| compound | case | theory | remark | 10 eV total electron ionisation (EI) cross-section [Å²] | 12 eV total electron ionisation (EI) cross-section [Å²] | 15 eV total electron ionisation (EI) cross-section [Å²] | 20 eV total electron ionisation (EI) cross-section [Å²] | 30 eV total electron ionisation (EI) cross-section [Å²] | 50 eV total electron ionisation (EI) cross-section [Å²] |
|---|---|---|---|---|---|---|---|---|---|
| gaseous Zr(OEt)4 | name: tetraethoxozirconium | binary-encounter-Bethe (BEB) theory on Hartree-Fock orbitals with an ωB97M-V threshold | not checked against measurements; Hartree-Fock's electronic state may differ from DFT's | 0.160 | 0.876 | 3.19 | 9.49 | 19.6 | 28.8 |
| gaseous PI3 | name: phosphorus triiodide | binary-encounter-Bethe (BEB) theory on Hartree-Fock orbitals with an ωB97M-V threshold | not checked against measurements | 0.269 | 2.13 | 5.67 | 10.6 | 15.9 | 18.8 |
| gaseous InBr3(py) | name: tribromo(pyridine)indium | binary-encounter-Bethe (BEB) theory on Hartree-Fock orbitals with an ωB97M-V threshold | not checked against measurements | 0.0566 | 1.49 | 5.40 | 11.3 | 19.2 | 25.5 |
| gaseous GeH2(NMe2)2 | name: bis(dimethylamino)germane | binary-encounter-Bethe (BEB) theory on Hartree-Fock orbitals with an ωB97M-V threshold | not checked against measurements | 0.410 | 1.04 | 2.60 | 6.69 | 13.0 | 18.3 |
| gaseous BMe2(NHMe) | name: dimethyl(methylamino)borane | binary-encounter-Bethe (BEB) theory on Hartree-Fock orbitals with an ωB97M-V threshold | not checked against measurements | 0.0573 | 0.350 | 1.28 | 4.13 | 8.42 | 12.0 |
| gaseous GaH2(NHtBu) | name: (tert-butylamido)dihydridogallium | binary-encounter-Bethe (BEB) theory on Hartree-Fock orbitals with an ωB97M-V threshold | not checked against measurements | 0.214 | 0.599 | 2.01 | 5.63 | 11.0 | 15.4 |
| gaseous GeMe(NH2) | name: amido(methyl)germanium | binary-encounter-Bethe (BEB) theory on Hartree-Fock orbitals with an ωB97M-V threshold | not checked against measurements | 0.387 | 0.993 | 2.11 | 4.21 | 7.02 | 9.07 |
| gaseous GaMe2(OSiH3) | name: dimethyl(siloxo)gallium | binary-encounter-Bethe (BEB) theory on Hartree-Fock orbitals with an ωB97M-V threshold | not checked against measurements | 0.00713 | 0.280 | 1.37 | 4.59 | 9.17 | 13.0 |
| gaseous Ru(OH)3 | name: trihydroxoruthenium | binary-encounter-Bethe (BEB) theory on Hartree-Fock orbitals with an ωB97M-V threshold | not checked against measurements; Hartree-Fock's electronic state may differ from DFT's | 0.0584 | 0.187 | 0.838 | 2.65 | 5.72 | 8.59 |
| gaseous SnMe4 | name: tetramethyltin | binary-encounter-Bethe (BEB) theory on Hartree-Fock orbitals with an ωB97M-V threshold | not checked against measurements | 0.160 | 1.16 | 2.62 | 6.69 | 12.0 | 16.0 |
| gaseous Zr(OMe)3(SMe) | name: (methanethiolato)trimethoxozirconium | binary-encounter-Bethe (BEB) theory on Hartree-Fock orbitals with an ωB97M-V threshold | not checked against measurements; Hartree-Fock's electronic state may differ from DFT's | 0.419 | 1.21 | 3.46 | 8.05 | 15.3 | 21.5 |
| gaseous Ti(NH2)3(NMe2) | name: triamido(dimethylamido)titanium | binary-encounter-Bethe (BEB) theory on Hartree-Fock orbitals with an ωB97M-V threshold | not checked against measurements; Hartree-Fock's electronic state may differ from DFT's | 0.344 | 1.22 | 2.95 | 6.91 | 12.8 | 17.9 |
| gaseous GaCl(PH3) | name: chloro(phosphine)gallium | binary-encounter-Bethe (BEB) theory on Hartree-Fock orbitals with an ωB97M-V threshold | not checked against measurements | 0.179 | 0.776 | 2.41 | 5.37 | 8.83 | 11.2 |
| gaseous Me2S | name: dimethyl sulfide | binary-encounter-Bethe (BEB) theory on Hartree-Fock orbitals with an ωB97M-V threshold | not checked against measurements | 0.319 | 0.805 | 1.78 | 3.92 | 6.98 | 9.36 |
| gaseous SiMe(SiH3) | name: methyl(silyl)silicon | binary-encounter-Bethe (BEB) theory on Hartree-Fock orbitals with an ωB97M-V threshold | not checked against measurements | 0.630 | 1.40 | 2.92 | 5.72 | 9.29 | 11.4 |
| gaseous CH3 | name: methyl radical | binary-encounter-Bethe (BEB) theory on Hartree-Fock orbitals with an ωB97M-V threshold | not checked against measurements | 0.0217 | 0.174 | 0.380 | 1.06 | 2.10 | 2.97 |
| gaseous NHBr2 | name: dibromoamine | binary-encounter-Bethe (BEB) theory on Hartree-Fock orbitals with an ωB97M-V threshold | not checked against measurements | 0.0205 | 0.428 | 1.87 | 4.26 | 7.28 | 9.56 |
| gaseous InBr2I | name: dibromoiodoindium | binary-encounter-Bethe (BEB) theory on Hartree-Fock orbitals with an ωB97M-V threshold | not checked against measurements | 0.00161 | 0.766 | 3.66 | 7.91 | 12.6 | 15.8 |
| gaseous MgMe(OH) | name: hydroxo(methyl)magnesium | binary-encounter-Bethe (BEB) theory on Hartree-Fock orbitals with an ωB97M-V threshold | not checked against measurements | 0.0271 | 0.366 | 1.32 | 3.13 | 5.49 | 7.30 |
| gaseous SnCl3(NHtBu) | name: (tert-butylamido)trichlorotin | binary-encounter-Bethe (BEB) theory on Hartree-Fock orbitals with an ωB97M-V threshold | not checked against measurements | 0.0819 | 0.352 | 2.17 | 7.74 | 15.8 | 22.7 |
| gaseous MoO2I | name: iododioxomolybdenum | binary-encounter-Bethe (BEB) theory on Hartree-Fock orbitals with an ωB97M-V threshold | not checked against measurements; Hartree-Fock's electronic state may differ from DFT's | 0.0596 | 0.562 | 2.01 | 4.48 | 7.82 | 10.4 |
| gaseous WH2F2 | name: difluorodihydridotungsten | binary-encounter-Bethe (BEB) theory on Hartree-Fock orbitals with an ωB97M-V threshold | not checked against measurements; Hartree-Fock's electronic state may differ from DFT's; a ground state's spin is unsure | 0.0647 | 0.197 | 0.683 | 1.93 | 4.21 | 6.19 |
| gaseous Sb(SiH3)2 | name: bis(silyl)antimony | binary-encounter-Bethe (BEB) theory on Hartree-Fock orbitals with an ωB97M-V threshold | not checked against measurements | 0.491 | 1.71 | 3.87 | 7.41 | 11.7 | 14.0 |
| gaseous WCl2 | name: tungsten dichloride | binary-encounter-Bethe (BEB) theory on Hartree-Fock orbitals with an ωB97M-V threshold | not checked against measurements; Hartree-Fock's electronic state may differ from DFT's; a ground state's spin is unsure | 0.148 | 0.519 | 1.95 | 4.87 | 8.35 | 10.9 |
| gaseous GeCl2(OH) | name: dichloro(hydroxo)germanium | binary-encounter-Bethe (BEB) theory on Hartree-Fock orbitals with an ωB97M-V threshold | not checked against measurements | 0.0475 | 0.227 | 1.11 | 3.56 | 7.00 | 9.86 |
| gaseous ZnMe(nBu) | name: butyl(methyl)zinc | binary-encounter-Bethe (BEB) theory on Hartree-Fock orbitals with an ωB97M-V threshold | not checked against measurements | 0.188 | 0.603 | 2.14 | 5.82 | 11.2 | 15.6 |
| gaseous Sc(OMe)3 | name: trimethoxoscandium | binary-encounter-Bethe (BEB) theory on Hartree-Fock orbitals with an ωB97M-V threshold | not checked against measurements; Hartree-Fock's electronic state may differ from DFT's | 0.0540 | 0.427 | 1.82 | 5.00 | 10.1 | 14.8 |
| gaseous PtI4 | name: platinum tetraiodide | binary-encounter-Bethe (BEB) theory on Hartree-Fock orbitals with an ωB97M-V threshold | not checked against measurements; its ionization threshold is unsure; Hartree-Fock's electronic state may differ from DFT's | 0.458 | 2.64 | 7.10 | 13.3 | 20.4 | 24.7 |
| gaseous SbH2(NCO) | name: dihydrido(isocyanato)antimony | binary-encounter-Bethe (BEB) theory on Hartree-Fock orbitals with an ωB97M-V threshold | not checked against measurements | 0.0323 | 0.418 | 1.37 | 3.20 | 6.04 | 8.33 |
| gaseous GeH2(C2H4) | name: (ethylene)dihydridogermanium | binary-encounter-Bethe (BEB) theory on Hartree-Fock orbitals with an ωB97M-V threshold | not checked against measurements | 0.564 | 1.29 | 2.75 | 4.93 | 7.91 | 9.87 |
| gaseous SiFI2 | name: fluorodiiodosilyl radical | binary-encounter-Bethe (BEB) theory on Hartree-Fock orbitals with an ωB97M-V threshold | not checked against measurements | 0.220 | 1.20 | 3.63 | 6.95 | 10.9 | 13.4 |
| gaseous ZnMe(dmp) | name: (3-dimethylaminopropyl)(methyl)zinc | binary-encounter-Bethe (BEB) theory on Hartree-Fock orbitals with an ωB97M-V threshold | not checked against measurements | 0.392 | 1.05 | 2.85 | 7.15 | 13.8 | 19.6 |